First-principles data

Task: estimate the LC-ωPBE-D3(BJ)/SMD//B3LYP-D4 result for the aqueous cleavage of the Si-N bond of Si(NH2)3-NHSiH3 (a cluster model of silicon nitride) by HO2⁻ (keeping its O-O bond) (3 further explicit waters, etchant at 1 mol/L, associative path) (remark: this method missed its lab check; ωB97M-V's Si-N barriers are far below those from measured etch rates).
Answer: Gibbs energy barrier at 25 °C (largest rise from the reactants or any minimum reached first) 60.6 kJ/mol and log10 of the Eyring rate per bond in s⁻¹ (25 °C, 1 mol/L of etchant) 2.2

Task: estimate the ωB97M-V/C-PCM//B3LYP-D4 result for the aqueous cleavage of the Si-Si bond of Si(OSiH3)(SiH3)2-SiH3 (a cluster model of silicon under its native oxide) by F⁻ (3 further explicit waters, etchant at 1 mol/L, associative path) (remark: this method missed its lab check).
Answer: Gibbs energy barrier at 25 °C (largest rise from the reactants or any minimum reached first) 83.5 kJ/mol and log10 of the Eyring rate per bond in s⁻¹ (25 °C, 1 mol/L of etchant) -1.8

Q: What does ωB97M-V/C-PCM//B3LYP-D4 give for the aqueous oxidation of the Si-Si bond of Si(SiH3)(NH2)(OH)-SiH3 (a cluster model of silicon with nitrogen) by HO2⁻ (3 further explicit waters, etchant at 1 mol/L, multistep oxidation) (remark: this method missed its lab check)?
A: The Gibbs energy barrier at 25 °C (largest rise from the reactants or any minimum reached first) is 24.2 kJ/mol and the log10 of the Eyring rate per bond in s⁻¹ (25 °C, 1 mol/L of etchant) is 8.6.

Task: estimate the ωB97M-V/SMD//B3LYP-D4 result for the aqueous oxidation of the Si-Si bond of SiH-Si at a corner of a ten-atom cage cut from silicon and capped with H, as on a (111) face (a cluster model of silicon) by HO2⁻ (3 further explicit waters, etchant at 1 mol/L, multistep oxidation) (remark: this method missed its lab check).
Answer: Gibbs energy barrier at 25 °C (largest rise from the reactants or any minimum reached first) 45.3 kJ/mol, log10 of the Eyring rate per bond in s⁻¹ (25 °C, 1 mol/L of etchant) 4.9 and log10 of the second-order Eyring rate constant per bond in L mol⁻¹ s⁻¹ (25 °C, dilute limit) 4.9

Task: estimate the r2SCAN-D4/SMD//B3LYP-D4 result for the aqueous cleavage of the Zn-O bond of Zn(OH)(H2O)2-OGa(OH)2(H2O) (a cluster model of an oxide of In, Ga, Zn or Sn, such as IGZO or ITO) by HF (3 further explicit waters, etchant at 1 mol/L, a path on which the metal first binds the new group) (remark: this method missed its lab check; the metal has fewer neighbors than in many solids, so may react far more easily than its film; the metal may hold too few waters; ωB97M-V's barriers on metals are below measured ones; forms with a further bridge, which can be much lower, were left out).
Answer: Gibbs energy barrier at 25 °C (largest rise from the reactants or any minimum reached first) 23.9 kJ/mol and log10 of the Eyring rate per bond in s⁻¹ (25 °C, 1 mol/L of etchant) 8.6

Q: What does ωB97M-V/SMD//B3LYP-D4 give for rupture of the Si–O bond of Si(OH)2F-OSiH3 (a molecular model of SiO2) by H2PO4⁻-assisted water attack in aqueous medium (3 further explicit waters, etchant at 1 mol/L, associative path) (remark: this method missed its lab check)?
A: The Gibbs energy barrier at 25 °C (largest rise from the reactants or any minimum reached first) is 49.1 kJ/mol, the log10 of the Eyring rate per bond in s⁻¹ (25 °C, 1 mol/L of etchant) is 4.2 and the log10 of the second-order Eyring rate constant per bond in L mol⁻¹ s⁻¹ (25 °C, dilute limit) is 4.6.

Task: estimate the ωB97M-V/SMD//B3LYP-D4 result for the cleavage of the Ge–Ge bond in the Ge cluster model Ge(GeH3)F2-GeH3 by aqueous HF2⁻ (3 further explicit waters, etchant at 1 mol/L, associative path) (remark: this method missed its lab check; the vibrations don't confirm a saddle; B3LYP-D4 and ωB97M-V disagree, so the saddle may be misplaced; ωB97M-V's barriers for Ge and SiGe are far above those from measured etch rates).
Answer: Gibbs energy barrier at 25 °C (largest rise from the reactants or any minimum reached first) 127.8 kJ/mol, log10 of the Eyring rate per bond in s⁻¹ (25 °C, 1 mol/L of etchant) -9.6 and log10 of the second-order Eyring rate constant per bond in L mol⁻¹ s⁻¹ (25 °C, dilute limit) -9.6

Task: estimate the DLPNO-CCSD(T)/CBS//B3LYP-D4 plus ωB97M-V/SMD solvation result for the reaction SiH2(OH)-SiH2OH + F⁻ (Si-Si cleavage, aqueous, Si cluster model) (3 further explicit waters, etchant at 1 mol/L, associative path) (remark: this method missed its lab check).
Answer: Gibbs energy barrier at 25 °C (largest rise from the reactants or any minimum reached first) 73.8 kJ/mol and log10 of the Eyring rate per bond in s⁻¹ (25 °C, 1 mol/L of etchant) -0.1

Q: What does ωB97M-V/SMD//B3LYP-D4 give for the aqueous oxidation of the Si-Ge bond of Si(OH)3-GeH3 (a cluster model of SiGe) by H2O2 (3 further explicit waters, etchant at 1 mol/L, an alternative to the lowest path found, multistep oxidation) (remark: this method missed its lab check; ωB97M-V's barriers for Ge and SiGe are far above those from measured etch rates)?
A: The Gibbs energy barrier at 25 °C (largest rise from the reactants or any minimum reached first) is 96.5 kJ/mol.

Task: estimate the LC-ωPBE-D3(BJ)/SMD//B3LYP-D4 result for In-O cleavage by HCl(aq) in a model of In silicate (cluster: [In(OH)3-OSi(OH)3]⁻) (3 further explicit waters, etchant at 1 mol/L, its parts already together, a path on which the metal first binds the new group) (remark: this method missed its lab check; the metal has fewer neighbors than in many solids, so may react far more easily than its film; the metal may hold too few waters; ωB97M-V's barriers on metals are below measured ones; forms with a further bridge, which can be much lower, were left out).
Answer: Gibbs energy barrier at 25 °C (largest rise from the reactants or any minimum reached first) 31.5 kJ/mol and log10 of the Eyring rate per bond in s⁻¹ (25 °C, 1 mol/L of preassociated etchant) 7.3

Q: What does LC-ωPBE-D3(BJ)/SMD//B3LYP-D4 give for Ge-H bond cleavage in GeH(SiH3)2-H (a cluster model of SiGe) by F⁻ in aqueous solution (3 further explicit waters, etchant at 1 mol/L, an alternative to the lowest path found, direct path with no adduct) (remark: this method missed its lab check; ωB97M-V's barriers for Ge and SiGe are far above those from measured etch rates)?
A: The Gibbs energy barrier at 25 °C (largest rise from the reactants or any minimum reached first) is 195.0 kJ/mol.

Task: estimate the PBE0-D3(BJ)/SMD//B3LYP-D4 result for the cleavage of the Si–N bond of the silicon nitride cluster model Si(NH2)2F-NHSiH3 by HF in aqueous solution (2 further explicit waters, etchant at 1 mol/L, an alternative to the lowest path found, associative path) (remark: this method missed its lab check; the vibrations don't confirm a saddle; ωB97M-V's Si-N barriers are far below those from measured etch rates).
Answer: Gibbs energy barrier at 25 °C (largest rise from the reactants or any minimum reached first) 49.5 kJ/mol

Q: What does PBE0-D3(BJ)/SMD//B3LYP-D4 give for the aqueous cleavage of the Si-Si bond of SiH2(OH)-SiH2PH2 (a cluster model of phosphorus-doped silicon) by F⁻ (3 further explicit waters, etchant at 1 mol/L, associative path) (remark: this method missed its lab check)?
A: The Gibbs energy barrier at 25 °C (largest rise from the reactants or any minimum reached first) is 55.9 kJ/mol and the log10 of the Eyring rate per bond in s⁻¹ (25 °C, 1 mol/L of etchant) is 3.0.

Q: What does ωB97M-V/C-PCM//B3LYP-D4 give for aq. HO2⁻ oxidation of SiH2F-SiH3 (Si-Si bond, Si cluster model) (3 further explicit waters, etchant at 1 mol/L, an alternative to the lowest path found, multistep oxidation) (remark: this method missed its lab check; rough, as a constrained structure stands in for a saddle)?
A: The Gibbs energy barrier at 25 °C (largest rise from the reactants or any minimum reached first) is 33.6 kJ/mol.

Task: estimate the PBE0-D3(BJ)/SMD//B3LYP-D4 result for Si–O scission by 2 HF(aq) in the Si(OSiH3)3-OH cluster representing SiO2 (3 further explicit waters, etchant at 1 mol/L, its parts already together, associative path) (remark: this method missed its lab check).
Answer: Gibbs energy barrier at 25 °C (largest rise from the reactants or any minimum reached first) 70.7 kJ/mol and log10 of the Eyring rate per bond in s⁻¹ (25 °C, 1 mol/L of preassociated etchant) 0.4

Task: estimate the PBE0-D3(BJ)/SMD//B3LYP-D4 result for the reaction of HF2⁻(aq) with the silicon nitride model cage Si4(NH)6 that breaks the Si–N bond of SiH-NH at one corner (remaining corners terminated with H) (3 further explicit waters, etchant at 1 mol/L, associative path) (remark: this method missed its lab check; ωB97M-V's Si-N barriers are far below those from measured etch rates).
Answer: Gibbs energy barrier at 25 °C (largest rise from the reactants or any minimum reached first) 35.9 kJ/mol and log10 of the Eyring rate per bond in s⁻¹ (25 °C, 1 mol/L of etchant) 6.5

Task: estimate the LC-ωPBE-D3(BJ)/SMD//B3LYP-D4 result for aq. HO2⁻ oxidation of Si(SiH3)2(OH)-SiH3 (Si-Si bond, Si cluster model) (no further explicit waters, etchant at 1 mol/L, an alternative to the lowest path found, multistep oxidation) (remark: this method missed its lab check; rough, as a constrained structure stands in for a saddle; with so few waters the separated reactants lie too high, so the etchant seems too reactive).
Answer: Gibbs energy barrier at 25 °C (largest rise from the reactants or any minimum reached first) 62.4 kJ/mol

Task: estimate the r2SCAN-D4/SMD//B3LYP-D4 result for the aqueous cleavage of the Ge-Cl bond of Ge(OH)3-Cl by acid hydrolysis with H3O⁺ (3 further explicit waters, etchant at 1 mol/L, an alternative to the lowest path found, associative path) (remark: this method missed its lab check; probably too high, as the hydronium must stay beside the bond).
Answer: Gibbs energy barrier at 25 °C (largest rise from the reactants or any minimum reached first) 72.1 kJ/mol

Q: What does ωB97M-V/SMD//B3LYP-D4 give for H2F3⁻-induced splitting of Si(OH)2F-OSiH3 (SiO2 model cluster) at its Si–O bond under aqueous conditions (3 further explicit waters, etchant at 1 mol/L, associative path) (remark: this method missed its lab check)?
A: The Gibbs energy barrier at 25 °C (largest rise from the reactants or any minimum reached first) is 31.8 kJ/mol, the log10 of the Eyring rate per bond in s⁻¹ (25 °C, 1 mol/L of etchant) is 7.2 and the log10 of the second-order Eyring rate constant per bond in L mol⁻¹ s⁻¹ (25 °C, dilute limit) is 7.2.

Task: estimate the PBE0-D3(BJ)/SMD//B3LYP-D4 result for Si-O bond breaking by F⁻(aq) in SiO2 modeled as a Si(OH)2F-OSiH3 cluster (3 further explicit waters, etchant at 1 mol/L, associative path) (remark: this method missed its lab check).
Answer: Gibbs energy barrier at 25 °C (largest rise from the reactants or any minimum reached first) 58.6 kJ/mol and log10 of the Eyring rate per bond in s⁻¹ (25 °C, 1 mol/L of etchant) 2.5

Task: estimate the ωB97M-V/C-PCM//B3LYP-D4 result for the aqueous scission of the germanium–oxygen bond in GeF3-OGe(OH)3 (a molecular model for GeO2) by HF in the presence of H3O⁺ (3 further explicit waters, etchant at 1 mol/L, its parts already together, an alternative to the lowest path found, associative path) (remark: this method missed its lab check; rough, as a constrained structure stands in for a saddle).
Answer: Gibbs energy barrier at 25 °C (largest rise from the reactants or any minimum reached first) 56.7 kJ/mol

Q: What does PBE0-D3(BJ)/SMD//B3LYP-D4 give for Si-C bond breaking in the Si(OH)3-CH2SiH3 model cluster for SiC or SiCO (etchant: HF, solvent: water) (1 further explicit water, etchant at 1 mol/L, dissociative path) (remark: this method missed its lab check)?
A: The Gibbs energy barrier at 25 °C (largest rise from the reactants or any minimum reached first) is 157.5 kJ/mol and the log10 of the Eyring rate per bond in s⁻¹ (25 °C, 1 mol/L of etchant) is -14.8.

Task: estimate the ωB97M-V/SMD//B3LYP-D4 result for the aqueous cleavage of the Si-N bond of Si(OH)-NH at a corner of the cage Si4(NH)6, whose other corners bear H (a cluster model of silicon nitride) by acid hydrolysis with H3O⁺ (3 further explicit waters, etchant at 1 mol/L, associative path) (remark: this method missed its lab check; ωB97M-V's Si-N barriers are far below those from measured etch rates).
Answer: Gibbs energy barrier at 25 °C (largest rise from the reactants or any minimum reached first) 19.0 kJ/mol and log10 of the Eyring rate per bond in s⁻¹ (25 °C, 1 mol/L of etchant) 9.5

Q: What does r2SCAN-D4/SMD//B3LYP-D4 give for Si-N bond breaking by H2O (H3PO4-assisted, aqueous, Si3N4 cluster model Si(NHSiH3)2(OH)-NHSiH3) (3 further explicit waters, etchant at 1 mol/L, associative path) (remark: this method missed its lab check; ωB97M-V's Si-N barriers are far below those from measured etch rates)?
A: The Gibbs energy barrier at 25 °C (largest rise from the reactants or any minimum reached first) is 54.8 kJ/mol and the log10 of the Eyring rate per bond in s⁻¹ (25 °C, 1 mol/L of etchant) is 3.2.

Q: What does ωB97M-V/C-PCM//B3LYP-D4 give for the aqueous oxidation of the Si-H bond of SiH2(SiH3)-H (a cluster model of silicon) by peracetic acid (3 further explicit waters, etchant at 1 mol/L, an alternative to the lowest path found, one-step oxidation) (remark: this method missed its lab check; probably too high, as this functional overestimates saddles with a long O-O bond)?
A: The Gibbs energy barrier at 25 °C (largest rise from the reactants or any minimum reached first) is 156.6 kJ/mol.

Task: estimate the PBE0-D3(BJ)/SMD//B3LYP-D4 result for H3O⁺-assisted hydrolysis of Si(OH)3–OSiH3 (a cluster mimicking SiO2) at the Si–O bond in water (1 further explicit water, etchant at 1 mol/L, associative path) (remark: this method missed its lab check; with so few waters the separated reactants lie too high, so the etchant seems too reactive).
Answer: Gibbs energy barrier at 25 °C (largest rise from the reactants or any minimum reached first) 80.1 kJ/mol and log10 of the Eyring rate per bond in s⁻¹ (25 °C, 1 mol/L of etchant) -1.2

Task: estimate the DLPNO-CCSD(T)/CBS//B3LYP-D4 plus ωB97M-V/SMD solvation result for Si–Si bond scission in Si(OH)3-SiH3 (Si cluster model) by aqueous F⁻ in the presence of NH4⁺ (3 further explicit waters, etchant at 1 mol/L, its parts already together, associative path) (remark: this method missed its lab check).
Answer: Gibbs energy barrier at 25 °C (largest rise from the reactants or any minimum reached first) 59.9 kJ/mol and log10 of the Eyring rate per bond in s⁻¹ (25 °C, 1 mol/L of preassociated etchant) 2.3

Task: estimate the LC-ωPBE-D3(BJ)/SMD//B3LYP-D4 result for In–O bond cleavage in In(OH)2(H2O)-OIn(OH)2(H2O) (a cluster model of In2O3) by HCl in aqueous solution (3 further explicit waters, etchant at 1 mol/L, its parts already together, a path on which the metal first binds the new group) (remark: this method missed its lab check; the metal has fewer neighbors than in many solids, so may react far more easily than its film; the metal may hold too few waters; ωB97M-V's barriers on metals are below measured ones; forms with a further bridge, which can be much lower, were left out).
Answer: Gibbs energy barrier at 25 °C (largest rise from the reactants or any minimum reached first) 31.2 kJ/mol and log10 of the Eyring rate per bond in s⁻¹ (25 °C, 1 mol/L of preassociated etchant) 7.3

Task: estimate the ωB97M-V/SMD//B3LYP-D4 result for the aqueous oxidation of the Si-Si bond of Si(OSiH3)3-SiH3 (a cluster model of silicon under its native oxide) by H2O2 (3 further explicit waters, etchant at 1 mol/L, one-step oxidation) (remark: this method missed its lab check).
Answer: Gibbs energy barrier at 25 °C (largest rise from the reactants or any minimum reached first) 114.8 kJ/mol, log10 of the Eyring rate per bond in s⁻¹ (25 °C, 1 mol/L of etchant) -7.3 and log10 of the second-order Eyring rate constant per bond in L mol⁻¹ s⁻¹ (25 °C, dilute limit) -7.3

Task: estimate the r2SCAN-D4/SMD//B3LYP-D4 result for Si-N bond breaking by HF (aqueous, SiO_xN_y cluster model Si(OSiH3)(NH2)2-NHSiH3) (3 further explicit waters, etchant at 1 mol/L, an alternative to the lowest path found, associative path) (remark: this method missed its lab check; ωB97M-V's Si-N barriers are far below those from measured etch rates).
Answer: Gibbs energy barrier at 25 °C (largest rise from the reactants or any minimum reached first) 75.2 kJ/mol

Q: What does LC-ωPBE-D3(BJ)/SMD//B3LYP-D4 give for the aqueous cleavage of the Al-O bond of Al(OH)2(H2O)-OAl(OH)2(H2O) (a cluster model of Al2O3) by H3PO4 (3 further explicit waters, etchant at 1 mol/L, a path on which the metal first binds the new group) (remark: this method missed its lab check; the metal has fewer neighbors than in many solids, so may react far more easily than its film; the metal may hold too few waters; ωB97M-V's barriers on metals are below measured ones; forms with a further bridge, which can be much lower, were left out)?
A: The Gibbs energy barrier at 25 °C (largest rise from the reactants or any minimum reached first) is 50.8 kJ/mol and the log10 of the Eyring rate per bond in s⁻¹ (25 °C, 1 mol/L of etchant) is 3.9.

Task: estimate the LC-ωPBE-D3(BJ)/SMD//B3LYP-D4 result for the aqueous scission of the niobium–oxygen bond in NbO(OH)2-ONbO(OH)2 (a molecular model for Nb2O5) by HF in the presence of H3O⁺ (3 further explicit waters, etchant at 1 mol/L, its parts already together, an alternative to the lowest path found, a path on which the metal first binds the new group) (remark: this method missed its lab check; the metal has fewer neighbors than in many solids, so may react far more easily than its film; the metal may hold too few waters; ωB97M-V's barriers on metals are below measured ones; forms with a further bridge, which can be much lower, were left out).
Answer: Gibbs energy barrier at 25 °C (largest rise from the reactants or any minimum reached first) 52.9 kJ/mol